DFT results

* a-InGaZnO$_{4}$ (cooling rate 3 K/ps), Ga atom (bonded to 4 O; 3.06 Å from the defect) at interstitial H (charge -1; as a hydroxyl; nearest metals Zn at 2.5 Å, Ga at 2.7 Å, Ga at 2.8 Å, Zn at 2.8 Å and In at 2.9 Å): HSE06 on r2SCAN geometries (remark: such values missed their lab check; a learned potential made the glass; metals trap two of the electrons, and in HSE06 such forms are almost never as stable as charge +1; the sign means little, as η is near 1) nuclear quadrupole coupling constant C_Q of ⁷¹Ga -15.8 MHz
* amorphous InGaZnO_x (In/Ga/Zn molar ratio 1/4/1), Ga atom (bonded to 4 O at 1.84 to 1.90 Å), quenched, defect-free, sample ID 1: LAK on r2SCAN geometries (remark: such values missed their lab check; a learned potential made the glass; the sign means little, as η is near 1) nuclear quadrupole coupling constant C_Q of ⁷¹Ga -15.5 MHz
* amorphous InGaZnO_x (In/Ga/Zn molar ratio 4/2/3), Ga atom (bonded to 4 O; 3.63 Å from the defect) at an O vacancy holding one H (charge -1; as H on metal; the missing O was bonded to 2 In and 2 Zn; nearest metals In at 2.1 Å, Zn at 2.2 Å, Zn at 2.3 Å, In at 2.4 Å and In at 2.8 Å): DFT (r2SCAN) (remark: such values missed their lab check; a learned potential made the glass; it may ionize in a larger cell; metals trap two of the electrons, and in HSE06 such forms are almost never as stable as charge +1) nuclear quadrupole coupling constant C_Q of ⁷¹Ga 14.8 MHz, electric-field-gradient (EFG) asymmetry η 0.68
* amorphous Ga-Zn oxide (Ga:Zn = 2:1), Ga atom (bonded to 4 O; 3.75 Å from the defect) at interstitial H (charge -1; as a hydroxyl; nearest metals Zn at 2.4 Å, Zn at 2.5 Å, Zn at 2.6 Å, Zn at 2.8 Å and Ga at 2.8 Å): LAK on r2SCAN geometries (remark: such values missed their lab check; a learned potential made the glass; metals trap two of the electrons, and in HSE06 such forms are almost never as stable as charge +1; includes a lasting rearrangement of the glass) nuclear quadrupole coupling constant C_Q of ⁷¹Ga 13.9 MHz
* amorphous InGaZnO_x (In/Ga/Zn molar ratio 2/3/1), Ga atom (bonded to 4 O; 2.08 Å from the defect) at an O vacancy holding one H (charge -1; as H on metal; the missing O was bonded to 1 In, 2 Ga and 1 Zn; nearest metals Zn at 1.5 Å, Ga at 1.8 Å, Ga at 2.1 Å, Zn at 2.6 Å and In at 3.6 Å): LAK on r2SCAN geometries (remark: such values missed their lab check; a learned potential made the glass; metals trap two of the electrons, and in HSE06 such forms are almost never as stable as charge +1; the sign means little, as η is near 1) nuclear quadrupole coupling constant C_Q of ⁷¹Ga -25.4 MHz
* amorphous oxide of Ga and Zn in the atomic ratio 1:5, Ga atom (bonded to 4 O; 3.91 Å from the defect) at interstitial H (charge -1; as a hydroxyl; nearest metals Zn at 2.5 Å, Zn at 2.6 Å, Zn at 2.7 Å, Zn at 3.0 Å and Zn at 3.0 Å): DFT (r2SCAN) (remark: such values missed their lab check; a learned potential made the glass; it may ionize in a larger cell; metals trap two of the electrons, and in HSE06 such forms are almost never as stable as charge +1) nuclear quadrupole coupling constant C_Q of ⁷¹Ga 10.4 MHz, electric-field-gradient (EFG) asymmetry η 0.79
* amorphous InGaZnO_x (In/Ga/Zn molar ratio 3/2/1), Ga atom (neighbours O at 1.81, 1.85 and 1.89 Å; H at 1.61 Å; nearest metal Ga at 3.19 Å; 1.61 Å from the defect) at an O vacancy holding two H (charge +2; as one H on metal and a hydroxyl; the missing O was bonded to 2 In, 1 Ga and 1 Zn; nearest metals Ga at 1.9 Å, Zn at 2.4 Å, In at 2.7 Å, In at 3.0 Å and In at 3.7 Å): HSE06 on r2SCAN geometries (remark: such values missed their lab check; a learned potential made the glass) nuclear quadrupole coupling constant C_Q of ⁷¹Ga 20.7 MHz, electric-field-gradient (EFG) asymmetry η 0.52
* amorphous In-Ga-Zn oxide (In:Ga:Zn = 1:2:1), Ga atom (bonded to 5 O; 3.38 Å from the defect) at interstitial H (charge -1; as a hydroxyl; nearest metals Ga at 2.5 Å, Ga at 2.6 Å, Ga at 2.6 Å, In at 2.7 Å and Ga at 3.4 Å): HSE06 on r2SCAN geometries (remark: such values missed their lab check; a learned potential made the glass; metals trap two of the electrons, and in HSE06 such forms are almost never as stable as charge +1; includes a lasting rearrangement of the glass) nuclear quadrupole coupling constant C_Q of ⁷¹Ga 8.6 MHz
* amorphous oxide of Ga and Zn in the atomic ratio 1:2, Ga atom (bonded to 4 O at 1.82 to 1.88 Å) (the lower in coupling of 2 such), quenched, defect-free, sample ID 2: HSE06 on r2SCAN geometries (remark: such values missed their lab check; a learned potential made the glass) nuclear quadrupole coupling constant C_Q of ⁷¹Ga 7.9 MHz
* amorphous In-Ga-Zn oxide (In:Ga:Zn = 10:1:1), Ga atom (bonded to 4 O; 3.61 Å from the defect) at an O vacancy holding one H (charge -1; as H on metal; the missing O was bonded to 3 In; nearest metals In at 2.1 Å, In at 2.1 Å, In at 3.1 Å, In at 3.6 Å and Ga at 3.7 Å): HSE06 on r2SCAN geometries (remark: such values missed their lab check; a learned potential made the glass; it may ionize in a larger cell; metals trap two of the electrons, and in HSE06 such forms are almost never as stable as charge +1; includes a lasting rearrangement of the glass) nuclear quadrupole coupling constant C_Q of ⁷¹Ga -16.7 MHz
* amorphous InGaZnO_x (In/Ga/Zn molar ratio 4/1/1), Ga atom (bonded to 6 O at 1.91 to 2.13 Å), quenched, defect-free, sample ID 4: HSE06 on r2SCAN geometries (remark: such values missed their lab check; a learned potential made the glass) nuclear quadrupole coupling constant C_Q of ⁷¹Ga 11.5 MHz
* amorphous InGaZnO_x (In/Ga/Zn molar ratio 3/1/2), Ga atom (bonded to 4 O; 3.82 Å from the defect) at an O vacancy (charge 0; the missing O was bonded to 3 In; nearest metals In at 1.3 Å, In at 1.9 Å, In at 2.6 Å, In at 3.6 Å and Zn at 3.8 Å): LAK on r2SCAN geometries (remark: such values missed their lab check; a learned potential made the glass) nuclear quadrupole coupling constant C_Q of ⁷¹Ga 13.0 MHz
* amorphous oxide of Ga and Zn in the atomic ratio 5:1, Ga atom (bonded to 4 O; 3.30 Å from the defect) at an O vacancy holding one H (charge +1; as H on metal; the missing O was bonded to 2 Ga and 1 Zn; nearest metals Ga at 1.9 Å, Ga at 2.0 Å, Ga at 3.2 Å, Ga at 3.3 Å and Zn at 3.5 Å): DFT (r2SCAN) (remark: such values missed their lab check; a learned potential made the glass) nuclear quadrupole coupling constant C_Q of ⁷¹Ga -16.6 MHz, electric-field-gradient (EFG) asymmetry η 0.78
* amorphous InGaZnO_x (In/Ga/Zn molar ratio 1/3/2), Ga atom (bonded to 4 O; 3.82 Å from the defect) at an O vacancy (charge +2; the missing O was bonded to 1 In, 1 Ga and 1 Zn; nearest metals In at 2.2 Å, Ga at 2.5 Å, Zn at 2.7 Å, Zn at 3.0 Å and Ga at 3.8 Å): LAK on r2SCAN geometries (remark: such values missed their lab check; a learned potential made the glass; includes a lasting rearrangement of the glass) nuclear quadrupole coupling constant C_Q of ⁷¹Ga 22.6 MHz
* amorphous In-Ga-Zn oxide (In:Ga:Zn = 5:1:6), Ga atom (bonded to 4 O at 1.82 to 1.86 Å), defect-free, quenched sample 3: LAK on r2SCAN geometries (remark: such values missed their lab check; a learned potential made the glass) nuclear quadrupole coupling constant C_Q of ⁷¹Ga 11.8 MHz
* amorphous In-Ga-Zn oxide (In:Ga:Zn = 2:2:1), Ga atom (bonded to 4 O at 1.81 to 1.88 Å) (the higher in coupling of 2 such), defect-free, quenched sample 6: HSE06 on r2SCAN geometries (remark: such values missed their lab check; a learned potential made the glass; the sign means little, as η is near 1) nuclear quadrupole coupling constant C_Q of ⁷¹Ga 14.7 MHz
* amorphous oxide of In and Ga in the atomic ratio 1:2, Ga atom (neighbours O at 1.83, 1.93, 1.93 and 2.34 Å; H at 1.53 Å; nearest metal Ga at 3.00 Å; 1.53 Å from the defect) at an O vacancy holding one H (charge -1; as H on metal; the missing O was bonded to 1 In and 3 Ga; nearest metals In at 2.0 Å, Ga at 2.1 Å, Ga at 2.2 Å, Ga at 2.4 Å and Ga at 3.2 Å): DFT (r2SCAN) (remark: such values missed their lab check; a learned potential made the glass; metals trap two of the electrons, and in HSE06 such forms are almost never as stable as charge +1) nuclear quadrupole coupling constant C_Q of ⁷¹Ga -35.8 MHz, electric-field-gradient (EFG) asymmetry η 0.25
* amorphous InGaZnO_x (In/Ga/Zn molar ratio 2/1/1), Ga atom (bonded to 4 O at 1.83 to 1.86 Å), quenched, defect-free, sample ID 5: r2SCAN with semicore states (remark: such values missed their lab check; a learned potential made the glass) nuclear quadrupole coupling constant C_Q of ⁷¹Ga 8.9 MHz
* a-Ga$_{2}$O$_{3}$, Ga atom (bonded to 4 O; 3.84 Å from the defect) at interstitial H (charge -1; as a hydroxyl; nearest metals Ga at 2.4 Å, Ga at 2.4 Å, Ga at 2.8 Å, Ga at 3.0 Å and Ga at 3.3 Å): LAK on r2SCAN geometries (remark: such values missed their lab check; a learned potential made the glass; metals trap two of the electrons, and in HSE06 such forms are almost never as stable as charge +1; includes a lasting rearrangement of the glass) nuclear quadrupole coupling constant C_Q of ⁷¹Ga 20.8 MHz
* amorphous oxide of In and Ga in the atomic ratio 1:1, Ga atom (bonded to 4 O; 3.25 Å from the defect) at an O vacancy (charge +2; the missing O was bonded to 3 In; nearest metals In at 1.9 Å, In at 2.3 Å, In at 2.4 Å, In at 3.1 Å and Ga at 3.2 Å): LAK on r2SCAN geometries (remark: such values missed their lab check; a learned potential made the glass) nuclear quadrupole coupling constant C_Q of ⁷¹Ga -14.8 MHz
* amorphous oxide of Ga and Zn in the atomic ratio 1:1, Ga atom (bonded to 4 O; 2.42 Å from the defect) at interstitial H (charge -1; as a hydroxyl; nearest metals Ga at 2.2 Å, Ga at 2.4 Å, Zn at 2.4 Å, Zn at 2.6 Å and Zn at 2.7 Å): LAK on r2SCAN geometries (remark: such values missed their lab check; a learned potential made the glass; metals trap two of the electrons, and in HSE06 such forms are almost never as stable as charge +1; includes a lasting rearrangement of the glass) nuclear quadrupole coupling constant C_Q of ⁷¹Ga 18.4 MHz
* amorphous oxide of In and Ga in the atomic ratio 2:1, Ga atom (bonded to 4 O at 1.81 to 1.92 Å), quenched, defect-free, sample ID 1: r2SCAN with semicore states (remark: such values missed their lab check; a learned potential made the glass) nuclear quadrupole coupling constant C_Q of ⁷¹Ga -26.3 MHz